Rb2SnBrCl5 in I4mm by PBE+D3 (remark: doubtful: it includes the strain energy of another functional's geometry) -> energy of mixing from Rb2SnCl6 and Rb2SnBr6 in the Fm-3m structure 3.181 meV/atom